Computed values

M05-2X predicts that BaSrGe in F-43m (using the BaSrSi cell parameters) has a computed minimum direct energy gap of 2.231 eV.
r²SCAN+D3(BJ)-ATM predicts that KCl2 in I4/mmm (using the RbCl2 cell parameters) has a computed minimum direct energy gap of 3.042 eV.
GGA-PBEsol gives Ba2SrMgS4 in P2/m (remark: without LO-TO splitting) a highest optical phonon frequency at Γ of 265 1/cm.
LAK predicts that MoSeTe in Pm has a harmonic average of the effective mass of holes over crystal directions of 1.204 m_0.